Simulation summary

## Zn on Nb's site in amorphous Ni60Nb40, mean over sites
DFT (r2SCAN) results
remark: not checked against measurements; a learned potential made the glass; only 2 sites gave a value; sites were chosen for an easy hop of the host's atom
binding energy to a neighbouring Nb vacancy (positive if they attract): -0.13 eV
barrier to hop into a neighbouring Nb vacancy: 0.40 eV